Calculated properties

Calculations on Ga2B3N3P2 [Cm] with r2SCAN meta-GGA yield a direction-averaged hole mass m$_{h}$ (harmonic mean) of 0.364 mₑ.
Calculations on Ga2PAs [Cm] (+0.8% uniaxial strain along [001]) with DFT (PBEsol) yield a direction-averaged hole mass m$_{h}$ (harmonic mean) of 0.169 mₑ, a strain energy E$_{s}$ of 0.402 meV per atom and a σ$_{uniaxial}$ (tensile > 0) of 0.839 GPa.
Calculations on Mg$_{3}$ZnCd$_{2}$S$_{3}$Se$_{3}$ [Cm] (-1.5% axial strain in the [010] direction) with DFT (PBE) yield a direction-averaged hole mass m$_{h}$ (harmonic mean) of 0.415 mₑ, a strain energy E$_{s}$ of 1.031 meV per atom and a σ$_{uniaxial}$ (tensile > 0) of -0.818 GPa.
With rev-vdW-DF2, we obtain for SnPtS$_{4}$ [P2/m] a direction-averaged hole mass m$_{h}$ (harmonic mean) of 0.549 mₑ.
With LAK, we obtain for K$_{4}$AgAuBi$_{2}$ [C2/m] (under biaxial strain of +0.5% in the (100) plane) a direction-averaged hole mass m$_{h}$ (harmonic mean) of 1.238 mₑ.
Calculations on α-LiFeO2-type lithium indium oxide (under biaxial strain of -1.5% in the (001) plane) with r2SCAN+rVV10 yield a direction-averaged hole mass m$_{h}$ (harmonic mean) of 0.871 mₑ, a strain energy E$_{s}$ of 4.277 meV per atom and an avg. in-plane stress (+ = tension) of -4.132 GPa.
Calculations on Pb$_{2}$HfTiO$_{6}$ [I4mm] (under biaxial strain of -2% in the (100) plane) with RPBE yield a direction-averaged hole mass m$_{h}$ (harmonic mean) of 0.502 mₑ.
With DFT-LDA, we obtain for BeHg3Zn2S6 [Cm] a direction-averaged hole mass m$_{h}$ (harmonic mean) of 0.175 mₑ.
Calculations on Lu4In4AlGaN10 [Pm] with r2SCAN meta-GGA (remark: doubtful) yield a direction-averaged hole mass m$_{h}$ (harmonic mean) of 0.732 mₑ.
Calculations on Pb$_{2}$ZrSnO$_{6}$ [Pmm2] with r2SCAN meta-GGA yield a direction-averaged hole mass m$_{h}$ (harmonic mean) of 0.671 mₑ.
With DFT (PBE), we obtain for Sr$_{2}$SnTiO$_{6}$ [Fm$\bar{3}$m] (under an applied pressure of 10 GPa) a direction-averaged hole mass m$_{h}$ (harmonic mean) of 1.101 mₑ.
Calculations on LiAgClBr [P4/mmm] with PBE+D3 yield a direction-averaged hole mass m$_{h}$ (harmonic mean) of 0.553 mₑ, a shear modulus (VRH average) of 13.52 GPa, an E$_{Hill}$ of 36.30 GPa, a C$_{11}$ of 57.07 GPa and a C$_{12}$ of 29.65 GPa.
With r2SCAN meta-GGA, we obtain for CsGeCl3 [Pm-3m] (on the lattice of CsGeBr3) a direction-averaged hole mass m$_{h}$ (harmonic mean) of 0.176 mₑ.
With DFT-LDA, we obtain for Ag$_{2}$BiGaO$_{4}$ [P$\bar{3}$m1] a direction-averaged hole mass m$_{h}$ (harmonic mean) of 1.592 mₑ.
Calculations on Rb$_{2}$KVO$_{8}$ [I$\bar{4}$2m] with DFT-LDA (remark: doubtful) yield a direction-averaged hole mass m$_{h}$ (harmonic mean) of 3.841 mₑ.
With DFT (PBEsol), we obtain for aluminium vanadate (AlVO$_{4}$) [I4$_{1}$/a] a direction-averaged hole mass m$_{h}$ (harmonic mean) of 1.440 mₑ.
With PBE+D3(BJ), we obtain for lithium aluminum oxide (LiAlO$_{2}$) [R3m] (under an applied pressure of 4.5 GPa) (remark: doubtful) a direction-averaged hole mass m$_{h}$ (harmonic mean) of 1.082 mₑ.
With rSCAN, we obtain for InGaN$_{2}$ [P6$_{3}$mc] (under an applied pressure of 2 GPa) a direction-averaged hole mass m$_{h}$ (harmonic mean) of 0.746 mₑ.
Calculations on GeSi$_{3}$O$_{8}$ [C2/m] with r2SCAN meta-GGA yield a direction-averaged hole mass m$_{h}$ (harmonic mean) of 1.265 mₑ, a shear modulus (VRH average) of 203.5 GPa, an E$_{Hill}$ of 496.5 GPa, a Poisson's ratio from the Hill-averaged bulk and shear moduli of 0.220 and a polycrystalline longitudinal elastic wave velocity v$_{l}$ of 10.83 km/s.
With DFT-LDA, we obtain for Mg$_{2}$HfSiO$_{6}$ [R3] (remark: doubtful) a direction-averaged hole mass m$_{h}$ (harmonic mean) of 2.749 mₑ.
Calculations on Ga$_{3}$P$_{2}$As [Imm2] (-1.2% axial strain in the [001] direction) with r2SCAN meta-GGA yield a direction-averaged hole mass m$_{h}$ (harmonic mean) of 0.194 mₑ, a strain energy E$_{s}$ of 0.958 meV per atom and a σ$_{uniaxial}$ (tensile > 0) of -1.145 GPa.
Calculations on chalcopyrite magnesium silicon phosphide [I$\bar{4}$2d] with DFT-LDA yield a direction-averaged hole mass m$_{h}$ (harmonic mean) of 0.340 mₑ.
Calculations on cubic cadmium sulphide [F$\bar{4}$3m] with PBE+SOC yield a direction-averaged hole mass m$_{h}$ (harmonic mean) of 0.305 mₑ. Experiment gives CdS (wurtzite, P63mc) a hole mass of 0.8 m_e.
Calculations on AgYS$_{2}$ [R$\bar{3}$m] with RPBE (remark: doubtful) yield a direction-averaged hole mass m$_{h}$ (harmonic mean) of 0.630 mₑ.